Calculated properties

In2Te5 (space group Cc)
functional: HSE
calculated layer band gap: 1.79 eV

PtSO4 (space group Ibam)
functional: HSE
calculated layer band gap: 3.24 eV

BiRbS₃Sn (space group P2₁/m)
functional: HSE
calculated layer band gap: 2.21 eV

BrNpO₂ (space group P2₁/m)
functional: HSE
calculated layer band gap: 2.35 eV

NiBrCl (space group Pmn21)
functional: r²SCAN+U+rVV10
calculated layer band gap: 2.66 eV
calculated layer least direct gap within one spin: 3.33 eV

Se₆SnTe₂ (space group C2/m)
functional: HSE
calculated layer band gap: 0.98 eV

zirconium disulfide (ZrS₂) (space group P3̄m1)
functional: HSE
calculated layer band gap: 2.02 eV

germanium telluride (GeTe) (space group Cmcm)
functional: HSE
calculated layer band gap: 0.81 eV

C₁₁H₁₆Cu₃N₆OS₃ (space group P1̄)
functional: HSE
calculated layer band gap: 1.82 eV

AlGeSe (space group R3̄m)
functional: HSE
calculated layer band gap: 1.57 eV

C₆H₂₄Ba₂N₂NiO₂₄ (space group P1̄)
functional: HSE
calculated layer band gap: 5.02 eV

FeSn2(CN)6 (space group P-3)
functional: HSE
calculated layer band gap: 5.10 eV